First-principles data

We ran r²SCAN+rVV10 on a perovskite Ti₃AlN(100)/cubic AlSb(100) junction and found that its shortest distance across is 2.58 Å and its interface dipole is -0.482 eV.